First-principles data

bilayer of GaSe-type Ga2SSe (S-Ga-Ga-Se from the bottom) on GaSe-type Ga2SSe (Se-Ga-Ga-S from the bottom) midway between AbbA BaaB and AbbA CbbC stacking, stacking notation starts at the bottom, capitals mark anions by optB86b-vdW (remark: not checked against measurements; sensitive to the choice of valence shells) => E − E(AbbA BaaB) 13.51 meV per unit cell, interlayer distance between facing atomic planes 3.213 angstrom
bilayer of GaSe-type GaInTe2 (Te-Ga-In-Te from the bottom) midway between AbbA BaaB and AbbA CbbC stacking, stacking notation starts at the bottom, capitals mark anions by HSE06-D3(BJ) on r2SCAN+rVV10 geometries (remark: not checked against measurements; sensitive to the layer spacing, which this method didn't relax) => E − E(AbbA BaaB) 29.62 meV per unit cell